Calculated properties

## orthorhombic V2Rb2Br5Cl [Amm2]
PBEsol results
remark: not the ground state
largest spin moment on one atom: 2.518 μB

## Ba4CuZn [P4/mmm]
HSE06 results
lowest optical phonon at the zone centre (negative if imaginary): 21.66 cm⁻¹

## orthorhombic In2TiY2 [Immm], constrained to the Y2ScIn2 lattice
PBEsol results
net magnetic moment: 0.4 μB per atom

## 3C-SiC [F-43m]
HSE06 results
computed band gap: 2.2 eV
observed: band gap = 2.23 eV (3C, 298 K, indirect)

## orthorhombic Ni2ZrLa [Amm2]
r2SCAN results
density: 7.465 g/cm³
mean distance to the nearest neighbour: 2.710 Å
lattice constant a: 4.269 Å
lattice constant b: 3.471 Å
lattice constant c: 10.43 Å
mean distance from the Zr site to its 7 nearest neighbours: 2.812 Å

## monoclinic TiHfZn2N4 [P2/m]
DD-RSH-CAM results
computed band gap: 2.0 eV

## NaZnSH [R-3m]
optB88-vdW results
computed smallest direct gap: 2.678 eV

## rhombohedral MgCa2N6C6O6 [R-3]
vdW-DF2 results
volume: 11 Å³ per atom

## tetragonal AlBa2O3Br [P4/nmm]
r²SCAN+D3(BJ) results
remark: without LO-TO splitting
highest zone-center phonon frequency: 716 cm⁻¹

## tetragonal Zn6In3MgCa2 [I4mm]
PBEsol results
formation energy: -0.1 eV per atom

## TiMoSi3C5 [P3m1]
PBEsol results
volume: 11 Å³ per atom

## orthorhombic Ga2W [Cmcm], constrained to the WAl2 lattice
PBEsol results
density of states within about 0.2 eV of the Fermi level: 0.258 states/eV per atom

## trigonal Zn2Mg2S3Te [P3m1], at p = 2 GPa
HSE06 results
change in volume: -3.244 %

## InGa2AlAs4 [Amm2], -3% uniaxial strain along [100], other dimensions held
r2SCAN results
lowest optical phonon at the zone centre (negative if imaginary): 46.52 cm⁻¹

## Y2Ga2Se [R-3m]
PET-OMat-S (machine-learned potential) results
volume: 23 Å³ per atom

## orthorhombic FeTa5 [Cmmm]
PBEsol results
density of states within about 0.2 eV of the Fermi level: 0.793 states/eV per atom
shear modulus (Hill average): 76.91 GPa
Young's modulus (Hill average): 206.6 GPa
Poisson's ratio (Hill average): 0.343
longitudinal speed of sound in a polycrystal: 4.445 km/s
transverse speed of sound in a polycrystal: 2.173 km/s